Simulation summary

Crystal	Space group	Case	measured	Functional	Remark	Net magnetic moment [μB/atom]
MoPt2Ni	P4/mmm, no. 123	-	-	SOGGA	-	0.30
FeCoNi2	P4/mmm, no. 123	under biaxial strain of -2% in the (001) plane	-	HISS	doubtful: it relaxed to a cell whose proportions differ from the given one's by over 8%	1.61
Zr2FeAl3	R-3m	-	-	AM05	-	0.27
L12 VPd3	-	under biaxial strain of +0.8% in the (111) plane	-	SCAN+rVV10	not the ground state; doubtful	0.32
MnRh2Al3	P4/mmm, no. 123	-	-	HSE06 hybrid DFT	-	0.52
MnAg2SnTe4	I-42m, no. 121	-	-	r2SCAN meta-GGA	-	0.62
Rb2LiMoF6	Fm-3m, no. 225	in the K2LiMoF6 lattice	-	r2SCAN meta-GGA	-	0.30
Zr2VMn	R-3m, no. 166	in the Zr2VW lattice	-	optB86b-vdW	-	0.00
Y2Mn3FeAl4C2	Fmmm	-	-	DFT-LDA	-	0.16
hexagonal MnCoGe	P6_3/mmc, no. 194	-3% uniaxial strain parallel to [11-20]	unstrained MnCoGe (Ni2In type, P63/mmc): saturation moment per atom 0.92 μB (approximate)	DFT (PBEsol)	-	0.92
FeNi2Cu	P4/mmm, no. 123	in the FePd2Cu lattice	-	TM	-	1.02
Sc5FeS6	P-31m, no. 162	-	-	r2SCAN meta-GGA	not the ground state	0.18